Computed values

When Hg1 Ni1 O2 [No. 166] is calculated with r2SCAN+U, the nearest-neighbour Hg–O distance is 1.99 Å and the nearest-neighbour Ni–O distance is 2.08 Å.
When La2PdCu4Ga3 [P-4m2] is calculated with r2SCAN, the absorption cross section per particle volume (C_abs/V) for a small sphere immersed in water, 400 to 700 nm is 25 μm²/μm³ and the absorption cross section per particle volume (C_abs/V) for a small sphere immersed in water, 700 to 1350 nm is 5.1 μm²/μm³.